According to transition-state theory on ωB97M-V//r2SCAN+rVV10, the reaction O-[C3H9Si]* + MoO2Cl2 → O-MoO2Cl* + [C3H9Si]Cl at a full inhibitor layer of (dimethylamino)trimethylsilane (bound by SiMe3(NMe2) + H* → SiC3H9* + C2H7N; 3.1 per nm²) on hydroxyl-covered (-111) face of monoclinic-phase HfO2 with 2.3 singly coordinated and 2.3 bridging OH species per nm² (cell footprint 1.31 nm², gas pressure set to 10 Pa) (remark: not checked against measurements; an unconfirmed saddle; with estimated vibrations) has a common logarithm of the net per-site reaction rate in s⁻¹ at 250 °C, competition from other reactions ignored of -6.9, a common logarithm of the net per-site reaction rate in s⁻¹ at 400 °C, competition from other reactions ignored of -5.7 and a common logarithm of the net per-site reaction rate in s⁻¹ at 550 °C, competition from other reactions ignored of -5.0.